First-principles data

Formula	Space group	System	Theory	Remark	Rigid-block cohesive strength estimated at the separation of maximum traction in r2SCAN [GPa]	Relative change in maximum cleavage stress with respect to the pristine crystal, estimated at the separation where the r²SCAN traction peaks [%]
GaN	P63mc	cleavage through a sheet of interstitial H in the (10-10) plane, wurtzite structure, 12.09 H per nm² or 2 per primitive cell of the plane, neutral cell, cut between atomic planes 1.84 Å apart, with Ga and N outermost on both sides	r2SCAN+rVV10 on r2SCAN geometries	not checked against measurements; the guests shear the closed cell, which makes the changes in the works too low; the guests' form in the crystal is probably only metastable	11.7	-69.6